The initial uptake of tricarbonyl(trimethylenemethane)ruthenium after the inhibitor hexafluoroacetylacetone (enol) (100 Pa; a layer with a one-molecule gap in each cell wherever it stays) on bare TiN(100) versus amorphous Si3N4 with 4.3 NH2 and 4.3 NH per nm² (precursor at 10 Pa) was studied in transition-state theory on r2SCAN+rVV10 (no better than guessing on published processes) (remark: this method missed its lab check on sticking probabilities; first steps on ideal surfaces, not a film's selectivity; one patch of a glass that a learned potential made; the limits are for a further step that takes 1 s or no time; the slab has a lower form; this approach missed its lab check on selectivity; uptake on Si3N4 may be too low; uptake on TiN(100) is rough), where its lower bound on log10 of the TiN(100):Si3N4 uptake-rate ratio at 150 °C equals -11.0, its lower bound on log10 of the TiN(100):Si3N4 uptake-rate ratio at 250 °C equals -11.4, its lower bound on log10 of the TiN(100):Si3N4 uptake-rate ratio at 350 °C equals -11.6, its upper limit of the base-10 logarithm of the uptake rate on TiN(100) relative to Si3N4 at 150 °C equals -0.3, its upper limit of the base-10 logarithm of the uptake rate on TiN(100) relative to Si3N4 at 250 °C equals 1.9 and its upper limit of the base-10 logarithm of the uptake rate on TiN(100) relative to Si3N4 at 350 °C equals 2.4.